Computed values

Task: estimate the PBEsol + Boltzmann transport with a constant mean free path result for YRhGa [No. 62] (r²SCAN geometry, b < a < c setting) (remark: not checked against measurements).
Answer: transverse orbital magnetoresistance Δρ/ρ (averaged over three axes, with field times mean free path at 100 T nm) 3.3 %, transverse orbital magnetoresistance Δρ/ρ (averaged over three axes, with field times mean free path at 1000 T nm) 64 %, longitudinal orbital magnetoresistance Δρ/ρ (averaged over three axes, with field times mean free path at 100 T nm) 1.7 % and longitudinal orbital magnetoresistance Δρ/ρ (averaged over three axes, with field times mean free path at 1000 T nm) 29 %

Task: estimate the rev-vdW-DF2 result for the reaction Ta(CH2)(CH3)* → Ta(CH3)* + CH2* on Si-terminated TaSi2(10-12) (remark: this method missed its lab check).
Answer: activation barrier from the adsorbed reactant 0.97 eV

Q: What does r2SCAN-D4/SMD//B3LYP-D4 give for the HF-assisted [B(OH)3-F]⁻ + H2O reaction (B–F bond cleavage, aqueous) (3 further explicit waters, etchant at 1 mol/L, an alternative to the lowest path found, dissociative path) (remark: this method missed its lab check)?
A: The Gibbs energy barrier at 25 °C (largest rise from the reactants or any minimum reached first) is 32.3 kJ/mol.

Q: What does DFT (r2SCAN) give for an In atom (with a share of the trapped electrons; neighbours O at 2.02, 2.08 and 2.51 Å; nearest metal In at 2.72 Å; 2.62 Å from the defect) at an O vacancy holding one H (charge -1; as H on metal; the missing O was bonded to 2 In and 2 Ga; nearest metals Ga at 1.9 Å, Ga at 2.4 Å, In at 2.5 Å, In at 2.6 Å and In at 2.7 Å) in non-crystalline In-Ga oxide of metal composition In:Ga = 1:2 (remark: such values missed their lab check, which had only other elements; a learned potential made the glass; metals trap two of the electrons, and in HSE06 such forms are almost never as stable as charge +1)?
A: The quadrupole coupling C_Q of ¹¹⁵In is 489 MHz and the field-gradient asymmetry η is 0.56.